First-principles data

With transition-state theory on r2SCAN+rVV10, we obtain for the reaction Mo(CO)6 → MoC6O6(CH3)* (in which the surface's Si-C bond parts, with what it took from the surface in brackets) on amorphous SiO<sub>2</sub> with 4.1 Si-CH<sub>3</sub> groups/nm² (10 Pa gas pressure, 1.45 nm² cell) (remark: this method missed its lab check on sticking probabilities; may include the release of crowding strain; one patch of a glass that a learned potential made; the slab may have a lower form; with estimated vibrations) a lg(A/s⁻¹) for the forward reaction of the adsorbed reactant, T = 250 °C of 13.7 and a log10 of the rate constant from the adsorbed state in s⁻¹ at 250 °C of -20.1. With transition-state theory on r2SCAN+rVV10, we obtain for the reaction Ru(dmbd)(CO)3 → C9H9O3Ru* + H* (by C-H scission; Ru(dmbd)(CO)3 = tricarbonyl(2,3-dimethylbutadiene)ruthenium) at a full inhibitor layer of 3-hexyne (bound by hexyne → C6H9* + ½ H2; 3.2 per nm²) on bare (0001) face of ruthenium (10 Pa gas pressure, 1.57 nm² cell) (remark: not checked against measurements; the inhibitors move aside, over an unknown barrier; with estimated vibrations) a lg(A/s⁻¹) for the forward reaction of the adsorbed reactant, T = 250 °C of 11.7 and a log10 of the rate constant from the adsorbed state in s⁻¹ at 250 °C of -8.1. With transition-state theory on r2SCAN+rVV10, we obtain for the reaction MoF6 → MoF5* + F* at a full inhibitor layer of trimethoxy(propyl)silane (bound by Si(nPr)(OMe)3 → SiC5H13O2* + CH2O* + ½ H2; 2.0 per nm²), less one molecule per cell, on bare (110) face of tungsten (10 Pa gas pressure, 1.48 nm² cell) (remark: not checked against measurements; from a constrained structure, not a true saddle; other bonds change too; the reference layer relaxed to a lower form; with estimated vibrations) a lg(A/s⁻¹) for the forward reaction of the adsorbed reactant, T = 400 °C of 13.2 and a log10 of the rate constant from the adsorbed state in s⁻¹ at 400 °C of 11.9. With transition-state theory on r2SCAN+rVV10, we obtain for the reaction Ru(chd)(CO)3 → Ru(chd)(CO)2* + CO* (Ru(chd)(CO)3 = tricarbonyl(1,3-cyclohexadiene)ruthenium) at a full inhibitor layer of butylphosphonic acid (bound by BuPO3H2 → PC4H10O3* + ½ H2; 5.6 per nm²), less one molecule per cell, on bare (100) face of TiN (10 Pa gas pressure, 1.78 nm² cell) (remark: not checked against measurements; from a constrained structure, not a true saddle; with estimated vibrations) a lg(A/s⁻¹) for the forward reaction of the adsorbed reactant, T = 250 °C of 11.3 and a log10 of the rate constant from the adsorbed state in s⁻¹ at 250 °C of -28.6. With transition-state theory on r2SCAN+rVV10, we obtain for the reaction MoO2Br2 → MoO2Br2* (in which the surface's Si-N bond parts) at a full inhibitor layer of acetic acid (bound by AcOH + NH2* → C2H3O2* + NH3; 4.3 per nm²), less one molecule per cell, on amorphous Si<sub>3</sub>N<sub>4</sub> with surface densities of 4.3 NH<sub>2</sub> and 4.3 NH per nm² (10 Pa gas pressure, 1.16 nm² cell) (remark: not checked against measurements; its edge-sharing tetrahedra may be unusually reactive; one patch of a glass that a learned potential made; the slab has a lower form; with estimated vibrations) a lg(A/s⁻¹) for the forward reaction of the adsorbed reactant, T = 400 °C of 12.8 and a log10 of the rate constant from the adsorbed state in s⁻¹ at 400 °C of 3.8.